Q: What does rev-vdW-DF2 give for an ordered monolayer of the amine C12H27N (R-NH2 → RNH2*, R = dodecyl) on bare (111)-oriented aluminum surface (3.63 molecules per nm², 1 per cell) (remark: not checked against measurements; a thicker slab binds a little more weakly)?
A: The reaction energy per molecule relative to the uncoated surface and gas-phase molecules (negative = favorable) is -1.68 eV and the monolayer formation energy per unit area from the uncoated surface and the gas (negative if favourable) is -6.1 eV/nm².

Q: What does LAK on r2SCAN geometries give for F-43m 3C-SiC with O impurities filling 6.25% of the Si sites (N_O = 3.0×10²¹ cm⁻³) (periodic array of neutral dopants, at the undoped r2SCAN lattice, site symmetry mm2, no spin-orbit coupling) (remark: not checked against measurements)?
A: The doping-induced energy shift of the lowest sublevel of the split minority-spin conduction band minimum is 0.339 eV, the minority-spin spectral weight of the lowest CBM sublevel is 29 %, the doping-induced shift of the second-lowest level of the split conduction band edge (minority spin) is 0.394 eV and the host CBM character of the second-lowest CBM-derived minority-spin level is 53 %.